Computed values

| Compound | Symmetry | System | Theory | Result |
|---|---|---|---|---|
| Ag1 Al1 O2(10-10) slab | P63/mmc | film 7.5 angstroms in thickness | SG4 | valence band maximum below the vacuum level 5.01 eV |
| CaPtSi | Pnma | (010) surface, 6.5 Å film | r²SCAN+SOC | average DOS within approximately ±0.2 eV of the Fermi level 0.431 states/eV per atom |